Calculated properties

| crystal | theory | remark | dissociation energy at 0 K [eV] |
|---|---|---|---|
| gas-phase dissociation RuCpCl⁺ → RuCl + Cp⁺ | ωB97M-V//ωB97X-D3(BJ) | not checked against measurements; unsure, as CCSD(T) disagrees | 4.76 |